[LDA] VPd [P4/nmm] (remark: doubtful: it includes the strain energy of another functional's geometry): formation energy = -0.17 eV/atom
[GGA-PBEsol] Pd9AuSn2 [P4/mmm], neutral Pd vacancy (site 4 of 4), 24-atom cell: density of states within about 0.4 eV of the Fermi level = 0.744 states/eV per atom
[HSE] AgHgSCl [Pmma] (remark: doubtful: two programs disagree under PBEsol): lattice constant a = 10.02 Å
[GGA-PBEsol] Na2CrF4 [P21/c], (010)-oriented surface, slab thickness = 18.7 Å: computed band gap = 1.11 eV
[HSE] KGa [Pnma], (001)-oriented surface, slab thickness = 12.7 Å (remark: doubtful: it includes the strain energy of another functional's geometry): surface energy = 0.32 J/m2
[mBEEF] Pb2CdSSe2 [I4mm] (remark: doubtful: it includes the strain energy of another functional's geometry): formation energy = -0.51 eV/atom
[GGA-PBEsol] Nb3B4 [Immm], (010) surface, 4.9 Å film: surface energy = 4.02 J/m2
[SevenNet-0 (machine-learned potential)] CsAgBiCl6 [C2]: formation energy = -1.15 eV/atom